Q: What does r2SCAN give for TiPt5Ga in No. 123?
A: The intrinsic resistivity at 300 K is 13.0 uOhm cm.

Q: What does r2SCAN give for Y2Te4O11 in No. 15?
A: The static dielectric constant is 22.1.